Formula; Theory; Remark; Result
Σ19 (116)[1-10] symmetric tilt grain boundary in fcc Cu; DFT-r2SCAN; "this method missed its lab check; may include another fault beside the boundary; a lower structure may exist; may depend on the cell's size"; "grain boundary energy (γgb) 0.765 J m-2; excess volume per area, ΔV/A 0.17 Å"
the asymmetric 49.1° tilt grain boundary about [111], (0 1 -1)/(-4 5 -1) in fcc Rh; DFT-r2SCAN; not checked against measurements; grain boundary energy (γgb) 1.53 J m-2
the (22-41)[1-100] symmetric tilt grain boundary in hcp Ru; DFT-r2SCAN; this method missed its lab check; "grain boundary energy (γgb) 1.896 J m-2; excess volume per area, ΔV/A 0.25 Å"
the asymmetric 21.8° grain boundary (1 -5 3)/(1 -17 5) (Σ21) in bcc Mo; DFT-r2SCAN; not checked against measurements; grain boundary energy (γgb) 2.13 J m-2
asymmetric 46.4° grain boundary (12 -11 5)/(16 -3 -5) (Σ29) in fcc Ir; DFT-r2SCAN; not checked against measurements; grain boundary energy (γgb) 1.91 J m-2
Σ57 (445)[1-10] symmetric tilt grain boundary in fcc Al; DFT-r2SCAN; this method missed its lab check; "grain boundary energy (γgb) 0.458 J m-2; excess volume per area, ΔV/A 0.26 Å"